DFT results

Within PET-MAD, in a cluster expansion on structures that the potential relaxed and DFT didn't, Ti2HfN3Cl3 (space group Pmmn) (pair: Hf Ti) (remark: not scaled to DFT) is found to have an antisite concentration at 1000 K from a DFT-scaled cluster expansion of a machine-learned potential of 66.7 % and an E_ord (MLIP-CE, scaled to DFT) of -4 meV per atom.